Calculated properties

DFT-r2SCAN run on tetragonal Rh₁₂Ir₃Pt (P4/mmm) (remark: metallic, and in good metals electrons carry most of the heat) finished: bulk over shear modulus = 1.76, longitudinal sound speed = 5.93 km/s, transverse sound speed = 3.37 km/s, mean sound speed = 3.74 km/s, Debye temperature = 464 K, minimum lattice thermal conductivity = 1.2 W/(m K)